DFT results

HISS gives a Ge3≡Ge• dangling bond near the Al2O3/Ge(001) interface (depth 0.3 Å in the Ge, upper (001) face against Al2O3, interface 1) (remark: one site in one model; one charge is only metastable; includes a wider rearrangement of the stack; the same calculation in HSE06 failed its lab check on Si and SiC) a transition level above valence band of Ge (+1/-1) of 1.18 eV.